compound, space group, case, method, remark, result, lab value
ScZrTaO6, P4_2nm, -, r²SCAN, -, largest ω_LO among the polar modes 804 cm^-1, -
O3-KCrO2, -, -, r2SCAN+U, -, Δa/a (%) per 1% ΔV/V 0.32; relative change in cell parameter c (%) for a relative volume change of 1% 0.37, -
BaPd(SeO3)2, C2/c, holes, HSE06 + SOC, -, "Seebeck coefficient (1e+18 cm⁻³ doping, 300 K) 569 uV/K; Seebeck coefficient (1e+19 cm⁻³ doping, 300 K) 371 uV/K; Seebeck coefficient (1e+20 cm⁻³ doping, 300 K) 183 uV/K; Seebeck coefficient (1e+21 cm⁻³ doping, 300 K) 58 uV/K", -
BaNiCr2O8, R-3, -, r2SCAN+U, -, root-mean-square displacement of barium along the c axis at 298 K 0.116 Å; 298 K rms displacement ⟨u_⊥c²⟩^(1/2) of barium atoms 0.098 Å; root-mean-square displacement of nickel along the c axis at 298 K 0.090 Å; 298 K rms displacement ⟨u_⊥c²⟩^(1/2) of nickel atoms 0.077 Å; root-mean-square displacement of chromium along the c axis at 298 K 0.084 Å; 298 K rms displacement ⟨u_⊥c²⟩^(1/2) of chromium atoms 0.075 Å, -
KSmPdO3, C2/m, -, r²SCAN, -, rms displacement u_rms of Pd along [100] at T = 298 K 0.062 Å; b-axis RMS displacement of Pd at 298 K 0.056 Å; root-mean-square displacement of palladium along the c axis at 298 K 0.084 Å; rms displacement u_rms of O along [100] at T = 298 K 0.083 Å; b-axis RMS displacement of O at 298 K 0.081 Å; root-mean-square displacement of oxygen along the c axis at 298 K 0.109 Å, -
SrTi4O8, P-1, -, r2SCAN+U and HSE06, -, largest ω_LO among the polar modes 765 cm^-1, -
Ge3TeSe2, P3m1, -, r2SCAN+rVV10 and r2SCAN, signs depend on the cell's orientation, piezoelectric strain tensor component d15 147 pC/N; piezoelectric strain tensor component d22 56.0 pC/N; piezoelectric strain tensor component d31 -14.7 pC/N; piezoelectric strain tensor component d33 76.2 pC/N, -
NiSi(BO3)2, R-3, at 600 K, r2SCAN+U, -, ω at 50% κ_ph accumulation (100 nm grains) 156 cm^-1; ω at 90% κ_ph accumulation (100 nm grains) 442 cm^-1, -
Ti2FePtSb2, I-42d, -, r²SCAN, -, vibrational Helmholtz energy A_vib at 50 K 35 meV/atom; vibrational Helmholtz energy A_vib at 100 K 33 meV/atom; vibrational Helmholtz energy A_vib at 200 K 17 meV/atom; vibrational Helmholtz energy A_vib at 298 K -10 meV/atom; vibrational Helmholtz energy A_vib at 600 K -132 meV/atom; vibrational Helmholtz energy A_vib at 1000 K -355 meV/atom, -
SrCuSbTe3, P2_1/m, holes, HSE06 + SOC, -, "Seebeck coefficient (1e+18 cm⁻³ doping, 600 K) 639 uV/K; Seebeck coefficient (1e+19 cm⁻³ doping, 600 K) 442 uV/K; Seebeck coefficient (1e+20 cm⁻³ doping, 600 K) 242 uV/K; Seebeck coefficient (1e+21 cm⁻³ doping, 600 K) 44 uV/K", -
marcasite-type RuP2, Pnnm, holes, r2SCAN + SOC, "The undoped crystal's own electrons and holes change the coefficient by 10 μV/K or more up to 10¹⁸ per cm³ at 600 K and up to 10¹⁹ at 900 K, and the second set's often at heavier doping and lower temperature too. Those values hang on the gap, and on giving electrons and holes the same relaxation time. r2SCAN usually makes a gap too narrow. HSE06 gives these bands a gap of 1.05 eV", "Seebeck coefficient (1e+18 cm⁻³ doping, 300 K) 513 uV/K; Seebeck coefficient (1e+19 cm⁻³ doping, 300 K) 318 uV/K; Seebeck coefficient (1e+20 cm⁻³ doping, 300 K) 146 uV/K; Seebeck coefficient (1e+21 cm⁻³ doping, 300 K) 66 uV/K", -
ZnCo3F8, C222, -, r2SCAN+U, without LO-TO splitting, highest phonon wavenumber at q = 0 (without LO–TO splitting) 481 cm^-1, -
Ba2MgIrO6, Fm-3m, -, r2SCAN and HSE06, -, high-frequency dielectric constant 5.18; ionic permittivity 12.7; refractive index (RI) 2.28; optical birefringence 0.000; R (below E_g) 0.152; electronic polarizability α_e 18.3 Å³ per formula unit, -
rock-salt PbTe, -, -, r2SCAN and r2SCAN+rVV10, -, static dielectric constant κ 275, static permittivity 414 (rock salt)
HfS2, R-3m, calculated at 300 K, r2SCAN+rVV10, -, median group velocity v_g of the heat carriers in the most thermally resistive direction 1.4 km/s; median lifetime of the phonons responsible for heat conduction along the hardest heat-flow direction 51 ps, -
normal spinel Mg2TiO4, Fd-3m, calculated at 600 K, r²SCAN, -, ω at 50% κ_ph accumulation (100 nm grains) 153 cm^-1; ω at 90% κ_ph accumulation (100 nm grains) 340 cm^-1, -
Ti3Sn7O20, Cmmm, -, r²SCAN, -, average second-order on-site IFC of Ti atoms 290 N/m; average second-order on-site IFC of Sn atoms 412 N/m; average second-order on-site IFC of O atoms 227 N/m, -
Cu4TiS4, I-42m, calculated at 600 K, r²SCAN, -, lattice thermal conductivity along the a axis 1.8 W/(m K); LTC along the b-axis 1.8 W/(m K); c-axis phonon thermal conductivity k_ph 1.4 W/(m K), -
RuSiP3O11, R-3c, -, r2SCAN and HSE06, -, largest ω_LO among the polar modes 1328 cm^-1, -
La2Al2GeS8, Cmc21, at 300 K, r²SCAN, -, upper cut-off frequency enclosing 50% of the integrated spectral thermal conductivity κ(ω) 37 cm^-1; upper cut-off frequency enclosing 90% of the integrated spectral thermal conductivity κ(ω) 119 cm^-1, -
Y2O2(SeO4), I4_1/acd, -, r²SCAN, -, frequency of the strongest IR mode 362 cm^-1; maximum IR mode intensity 1370 km/mol; total IR intensity 6008 km/mol; largest ω_LO among the polar modes 923 cm^-1, -
MgGaVO4, P4122, -, r2SCAN+U, -, highest lattice vibrational frequency 743 cm^-1; frequency of the uppermost LO branch as q → 0 741 cm^-1; average phonon frequency 403 cm^-1; θ_D (from mean phonon frequency) 774 K; largest gap in the phonon spectrum 11 cm^-1; E_ZPE 75.0 meV/atom, -
Y11Nb3O24, P1, electrons, r2SCAN + SOC, "The electrons are so heavy that they may hop rather than move in bands, which the calculation assumes", "Seebeck coefficient (1e+18 cm⁻³ doping, 300 K) -696 uV/K; Seebeck coefficient (1e+19 cm⁻³ doping, 300 K) -498 uV/K; Seebeck coefficient (1e+20 cm⁻³ doping, 300 K) -298 uV/K; Seebeck coefficient (1e+21 cm⁻³ doping, 300 K) -88 uV/K", -
afwillite (Ca3Si2O6(OH)2·2H2O), -, -, r²SCAN, signs depend on the cell's orientation, piezoelectric stress coefficient e11 -0.28 C m⁻²; piezoelectric stress coefficient e12 0.21 C m⁻²; piezoelectric stress coefficient e13 -0.35 C m⁻²; piezoelectric stress coefficient e15 -0.42 C m⁻²; piezoelectric stress coefficient e24 -0.23 C m⁻²; piezoelectric stress coefficient e26 0.23 C m⁻², -